Simulation summary

The (100) face of ordered CoGe₀.₅Si₀.₅ (P2₁, #4) (9.0 Å thick layer) was studied in DFT-PBEsol, where its mean distance to the nearest neighbour equals 2.311 Å, its distance between the film's outermost nuclei equals 7.655 Å and its shortest distance between two atoms equals 2.261 Å. Within DFT-PBEsol, a neutral P antisite on the Sb site (P(Sb)) in ordered In₀.₅Al₀.₅P₀.₅Sb₀.₅ (P4̄m2, #115) (32-atom host supercell) is found to have a mean outward shift of the defect site's first shell of neighbours of -0.195 Å and a largest shift of a host atom of 0.204 Å. Within DFT-PBEsol, the (112̄0) face of BAlP₂ (R3m, #160) (5.3 Å thick layer) is found to have a mean distance to the nearest neighbour of 2.008 Å, a distance between the film's outermost nuclei of 4.279 Å and a shortest distance between two atoms of 1.864 Å. Within DFT (LDA), NbHfO₄ (P4̄m2, #115) is found to have a calculated band gap of 0.00 eV.